First-principles data

HfO2 [Pca21], Al on Hf's site next to interstitial H, charge +1, spin 1/2, about C1 symmetry, nucleus: O with 1 H at 0.98 Å, 1 Al at 1.94 Å and 2 Hf at 2.37 to 2.57 Å, 2.73 Å from the atom with the most spin by DFT-HSE06 (remark: a lower, rearranged state exists; the electron may be partly the host's own) → N_p↑ − N_p↓ in the atom's PAW sphere 0.018 electrons
corundum (aluminum(III) oxide), C-Mg pair (C_Al–Mg_Al), charge +2, spin 1, about C1 symmetry, nucleus: O with 3 Al at 1.86 to 2.06 Å, 2.75 Å from the atom with the most spin by DFT-HSE06 → N_p↑ − N_p↓ in the atom's PAW sphere 0.618 electrons